Simulation summary

Crystal & Space group & System & experiment & Theory & Remark & Result \\
\hline
gas-phase dissociation Si(OH)2(OMe) → Si(OH)2 + OCH3 & - & - & - & B2GP-PLYP-D3(BJ)//ωB97X-D3(BJ) & not checked against measurements & bond dissociation energy at 0 K 2.89 eV \\
amorphous Ga-Zn oxide (Ga:Zn = 1:2) & - & O atom (bonded to 3 Zn; to 4 Zn without the defect; 3.97 Å from the defect) at an O vacancy holding one H (charge -1; as H on metal; the missing O was bonded to 1 Ga and 3 Zn; nearest metals Zn at 1.5 Å, Zn at 1.6 Å, Zn at 1.8 Å, Zn at 2.0 Å and Zn at 3.3 Å) & - & DFT (r2SCAN) & such values missed their lab check; a learned potential made the glass; metals trap two of the electrons, and in HSE06 such forms are almost never as stable as charge +1 & quadrupole coupling C_Q of ¹⁷O 4.30 MHz; field-gradient asymmetry η 0.19 \\
I in place of one Ru atom 4.6 Å below the Ru(10-10) surface & - & - & - & r2SCAN+rVV10 on rescaled rev-vdW-DF2 geometries & the same calculation in rev-vdW-DF2 missed its lab check on pure metals & substitution energy (I taken from gaseous HI minus ½ H2, Ru returned to solid Ru) 3.96 eV \\
InAs (F-43m) with C on 3.12% of the As sites (5.6×10²⁰ cm⁻³) & - & periodic array of neutral dopants, at the undoped r2SCAN+rVV10 lattice, no spin-orbit coupling & - & LAK on r2SCAN geometries & not checked against measurements & Fermi level below the valence band edge 0.166 eV; Fermi level below the conduction band edge 0.653 eV \\
rutile-phase TiO$_2$ containing 2 Y in place of Ti and 1 vacant O site per 8 formula units & - & lowest-energy ordering found, stress-free Imm2 structure, ideal rutile setting with a ≤ b & - & DFT (PBEsol) & not checked against measurements; undoped rutile TiO2 comes out much too soft; includes local shifts around the defects & mean polar displacement of Ti along a 0.083 Å; mean polar displacement of Ti along b 0.083 Å; mean polar displacement of Ti along c 0.000 Å; ionic polarization from formal charges 10.3 μC/cm² \\
low-density a-InGaZnO$_4$ model with ρ = 5.24 g·cm⁻³ & - & O atom (bonded to 2 Ga and 2 Zn; 3.33 Å from the defect) at interstitial H (charge +1; as a hydroxyl; nearest metals Ga at 2.4 Å, Zn at 2.7 Å, Zn at 2.9 Å, Zn at 2.9 Å and Ga at 3.1 Å) & - & LAK on r2SCAN geometries & such values missed their lab check; a learned potential made the glass & quadrupole coupling C_Q of ¹⁷O 4.10 MHz \\
In-Ga-Zn oxide (amorphous, 1:1:2 metal atomic ratio) & - & O atom (bonded to 1 In and 2 Ga; 3.05 Å from the defect) at an O vacancy holding one H (charge +1; as H on metal; the missing O was bonded to 1 In, 1 Ga and 2 Zn; nearest metals In at 2.0 Å, Zn at 2.3 Å, Zn at 2.4 Å, Ga at 2.7 Å and Zn at 3.5 Å) & - & DFT (r2SCAN) & not checked against measurements; a learned potential made the glass; includes a lasting rearrangement of the glass; without the cell's charged background, about 0.2 eV higher per unit of positive charge; with the core hole its sign may differ & initial-state O 1s binding-energy shift (relative to its element's mean in the defect-free film) 0.67 eV; initial-state O 1s binding-energy shift (relative to the same atom without the defect) -0.10 eV \\
CoSi$_2$ (cobalt disilicide) & Fm$\bar{3}$m, no. 225 & (100) surface plane, outer planes as cut: Si2/Co/Si2/Co at depths of 0.0/1.3/2.7/4.0 Å & CoSi2 (Fm-3m): work function = 4.62 eV (polycrystal) & RPBE//rev-vdW-DF2 & not checked against measurements & work function 4.68 eV \\
adatom of H on free-standing monolayer WS2 (2H) under 2% biaxial tension & - & - & - & hybrid DFT (HSE06) & - & most stable charge with Fermi level in mid gap 1 e; highest stable charge 1 e; lowest stable charge 0.00 e \\
Σ3 (111)[1-10] symmetric tilt grain boundary in bcc Mo & - & - & - & RPBE & not checked against measurements & work of separation 3.82 J/m² \\
V_O in a-In-Ga-Zn-O (In:Ga:Zn = 3:2:1) & - & 174-atom cell, configuration 7 & - & HSE06 + transition-state theory with r2SCAN prefactors & a learned potential made the glass; not checked against measurements & log10 of the defect's diffusivity in cm²/s (at 100 °C, Fermi level at the conduction band minimum, with trapping at charge 0) -16.4; log10 of the defect's diffusivity in cm²/s (at 200 °C, Fermi level at the conduction band minimum, with trapping at charge 0) -13.3; log10 of the defect's diffusivity in cm²/s (at 300 °C, Fermi level at the conduction band minimum, with trapping at charge 0) -11.3; log10 of the defect's diffusivity in cm²/s (at 400 °C, Fermi level at the conduction band minimum, with trapping at charge 0) -10.0 \\
reaction Rh(C2H4)2(Cp)* → Rh(C2H4)2* + (Cp)* on Rh(111) precovered with 12.7 H per nm² & - & slab area 1.57 × 10⁻¹⁴ cm² per cell & - & harmonic transition-state theory on RPBE//rev-vdW-DF2 & DFT didn't follow the whole path; the saddle is mainly another motion than the bond's breaking; may be too fast, as any rise to the separated fragments isn't counted; the reactant is unbound in this method, so this means little & log10 of the forward rate constant in s⁻¹ (200 °C) 6.3; log10 of the forward rate constant in s⁻¹ (300 °C) 7.4; log10 of the forward rate constant in s⁻¹ (400 °C) 8.1 \\
an O vacancy in amorphous In2O3 & - & mean over samples & - & HSE06 (relaxed in HSE06) & a learned potential made the glass; not checked against measurements & long-range migration barrier from the deepest site (charge +2) 1.15 eV \\
gas-phase dissociative electron attachment e⁻ + ScCl2(OEt) → ScCl2 + OEt⁻ & - & - & - & CCSD(T)//ωB97X-D3(BJ) & not checked against measurements & thermochemical threshold energy at 0 K 3.87 eV \\
bare W(110) surface & - & bis(tert-butylimido)bis(dimethylamido)molybdenum adsorbed on a full inhibitor layer of butanal (bound by butanal → C4H7O* + ½ H2; 4.0 per nm²), less one molecule per cell,, 10 Pa gas pressure, 1.48 nm² cell & - & transition-state theory on optB88-vdW//r2SCAN+rVV10 & not checked against measurements; with estimated vibrations & log10 of the equilibrium fractional coverage by the intact molecule, ignoring reactions (250 °C) -4.4 \\
polar orthorhombic (Pca21) Hf0.5Zr0.5O2 with Ga on 6.25% of the cation sites and Ta on 6.25% of the cation sites & - & stress-free, one quasi-random Hf14Zr14Ga2Ta2O64 cell & - & DFT (PBEsol) & not checked against measurements & mean optical permittivity 5.36 \\